At the r2SCAN level, YAl2 (space group Fd-3m) shows an average Bader volume of Y of 17.1 Å3 and an average Bader volume of Al of 21.7 Å3.

At the r2SCAN level, LaNiPdP2 (space group P4/nmm) shows a 5d orbital population per La atom (occupied states) of 2.3, a 4f orbital population per La atom (occupied states) of 0.2, a centre of gravity of the occupied La 4f states with respect to the Fermi energy of -2.33 eV, a 3d orbital population per Ni atom (occupied states) of 8.8, a centre of gravity of the occupied Ni 3d states with respect to the Fermi energy of -2.67 eV and a 4d orbital population per Pd atom (occupied states) of 9.2.

At the r2SCAN level, orthorhombic Tl3NbO4 (space group Imm2, orthorhombic) shows a conduction-band density-of-states effective mass of 2.1 m_0, an effective density of states in the conduction band at room temperature of 7.9e+19 cm^-3, an energy separation to the next conduction band of 1.15 eV, a hole eff. mass of 1.1 m_0, a m_dh* of 1.8 m_0 and a N_v at room temperature of 5.9e+19 cm^-3.

According to r2SCAN, monoclinic Ca3Ce2UN6 (space group C2/m, monoclinic) has an abs(m_spin) on Ce (SOC) of 0.45 Bohr magnetons and an abs(m_spin) on U (SOC) of 0.80 Bohr magnetons.

According to r2SCAN+rVV10, Rb4AgI2Br (space group P2/m) has a conduction-band density-of-states effective mass of 1.3 m_0, an effective density of states in the conduction band at room temperature of 3.8e+19 cm^-3, an energy separation to the next conduction band of 0.69 eV, a hole eff. mass of 2.4 m_0, a m_dh* of 5.0 m_0 and a N_v at room temperature of 2.8e+20 cm^-3.

According to r2SCAN, orthorhombic hafnium diphosphide (HfP2) (space group Pnma, orthorhombic) has an unscreened plasma energy of the conduction electrons of 2.10 eV, a lowest bare plasma energy over all polarisations of 1.49 eV, a ħω of the lowest plasmon of 20.38 eV, a total solar absorptance of an opaque surface of 51 %, a luminous transmittance of a 10 nm thick film of 24 % and a hyperbolic spectral bandwidth Δ(ħω) of 0.00 eV.

According to r2SCAN, monoclinic FeCr2Se4 (space group C2/m, monoclinic) has a 44 component of the elastic stiffness tensor in Voigt notation of 36.0 GPa, a 55 component of the elastic stiffness tensor in Voigt notation of 33.7 GPa, a 66 component of the elastic stiffness tensor in Voigt notation of 44.7 GPa, a 15 component of the elastic stiffness tensor in Voigt notation of -7.1 GPa, a 25 component of the elastic stiffness tensor in Voigt notation of -5.4 GPa and a 35 component of the elastic stiffness tensor in Voigt notation of -3.2 GPa.

At the r2SCAN level, PbSbO(PO4) (space group P-1) shows an average Bader volume of Pb of 21.5 Å3, an average Bader volume of Sb of 19.7 Å3, an average Bader volume of P of 2.8 Å3 and an average Bader volume of O of 15.1 Å3.

At the r2SCAN level, orthorhombic Sc6IrZn5 (space group Cmmm, orthorhombic) shows a V/N of 18 A^3/atom.

At the r2SCAN level, orthorhombic Sr2Ag5Ga5 (space group Pmmm, orthorhombic) shows a hyperbolic spectral bandwidth Δ(ħω) of 0.00 eV and an average interband ε₂ between 800 and 2500 nm of 33.

At the r2SCAN+rVV10 level, monoclinic C10H24N2NiO6 (space group C2, monoclinic) shows a 2p orbital population per N atom (occupied states) of 4.0, a DOS-weighted average of E − E_VBM over occupied N 2p states of -5.97 eV, a 1s orbital population per H atom (occupied states) of 0.6, a DOS-weighted average of E − E_VBM over occupied H 1s states of -5.92 eV, a 3d orbital population per Ni atom (occupied states) of 8.3 and a DOS-weighted average of E − E_VBM over occupied Ni 3d states of -1.41 eV.

At the r2SCAN+rVV10 shifted to the HSE06 gap level, triclinic C7H4FeN3O2S2 (space group P-1, triclinic) shows a threshold energy for direct absorption of 1 per micrometer of 3.29 eV, a computed offset of the absorption onset above the band gap of 0.03 eV, a threshold energy for direct absorption of 10 per micrometer of 3.30 eV, an α at 589 nm (direct transitions only) of 0.00 per μm and an ideal solar cell efficiency for a 0.5 μm thick absorber with direct absorption only of 2.0 %.

According to r2SCAN+rVV10, monoclinic Cs6Au2OBr2 (space group C2/m, monoclinic) has an average Bader volume of Cs of 39.3 Å3, an average Bader volume of Au of 50.8 Å3, an average Bader volume of O of 20.3 Å3 and an average Bader volume of Br of 46.1 Å3.

According to r2SCAN, orthorhombic V2Rh3Pd (space group Cmmm, orthorhombic) has a K_0 of 242 GPa.

According to r2SCAN shifted to the HSE06 gap, orthorhombic Na5InO4 (space group Pbca, orthorhombic) has a long-wavelength refractive index of 1.69, an ε_inf of 2.85, a refractive index at a wavelength of 589 nm of 1.75, a double refraction at long wavelengths of 0.016, a birefringence at a wavelength of 589 nm of 0.016 and an Abbe number of 13.

At the r2SCAN level, orthorhombic GdLuS3 (space group Cmcm, orthorhombic) shows a Gd atomic magnetic moment μ(Gd) of 6.97 Bohr magnetons.

According to r2SCAN+U, orthorhombic KY2MnO5 (space group Immm, orthorhombic) has an energy above hull (E_hull) of 32 meV per atom and a density of 4.82 g/cm^3.

According to HSE06, monoclinic CoHF3 (space group P21/c, monoclinic) has a max. abs. magnetic moment per Co atom (within atomic spheres) of 2.65 Bohr magnetons.

According to r2SCAN, cubic Hf4Ru7Ge6 (space group Im-3m, cubic) has a ΔE_f of -0.7 eV/atom.

At the r2SCAN+rVV10 level, trigonal CsYSnCl6 (space group P312, trigonal) shows an electron effective mass m* of 2.50 m_0.

According to r2SCAN, monoclinic Au8In3Ga2 (space group C2/m, monoclinic) has an ε_2^inter(3 eV) of 7.3 and an ε_2^inter(5 eV) of 4.2.

According to r2SCAN, rhombohedral BaIr2Cu (space group R3m, rhombohedral) has a 450 nm reflectance of 44 %, a 550 nm reflectance of 44 %, a 633 nm reflectance of 45 % and a 650 nm reflectance of 45 %.

According to r2SCAN, orthorhombic HfGa3Al2 (space group Cmmm, orthorhombic) has a 3p orbital population per Al atom (occupied states) of 1.9 and a centre of gravity of the occupied Al 3p states with respect to the Fermi energy of -4.75 eV.

According to r2SCAN, monoclinic NaGdGe2O6 (space group C2/c, monoclinic) has an energy separation to the next valence band of the same spin of 0.08 eV.